First-principles data

1. m-hafnium dioxide, B interstitial defect, minimum-energy configuration at every charge state: HSE06 (remark: not checked against measurements) lowest principal value of the defect elastic dipole, q = +1, Fermi energy at the valence-band maximum (expansion positive) 1.6 eV, middle principal elastic dipole moment at charge +1, Fermi level at VBM (sign convention: positive expands the crystal) 8.2 eV, P1 in the +1 charge state for EF = Ev (elastic dipole principal values ordered P1 ≥ P2 ≥ P3, positive for dilatation of the crystal) 9.5 eV
2. 4H-silicon carbide (#186), Be interstitial defect, in the lowest-energy configuration along its migration path: r2SCAN (remark: not checked against measurements) lowest principal value of the defect elastic dipole, q = +2, Fermi energy at the valence-band maximum (expansion positive) -1.5 eV, middle principal elastic dipole moment at charge +2, Fermi level at VBM (sign convention: positive expands the crystal) 7.6 eV, P1 in the +2 charge state for EF = Ev (elastic dipole principal values ordered P1 ≥ P2 ≥ P3, positive for dilatation of the crystal) 7.6 eV
3. Si (silicon), Sn interstitial defect, in the lowest-energy configuration along its migration path: HSE06 (remark: the same calculation in r2SCAN missed its lab check) lowest principal value of the defect elastic dipole, q = +2, Fermi energy at the valence-band maximum (expansion positive) 12.9 eV, middle principal elastic dipole moment at charge +2, Fermi level at VBM (sign convention: positive expands the crystal) 15.1 eV, P1 in the +2 charge state for EF = Ev (elastic dipole principal values ordered P1 ≥ P2 ≥ P3, positive for dilatation of the crystal) 15.5 eV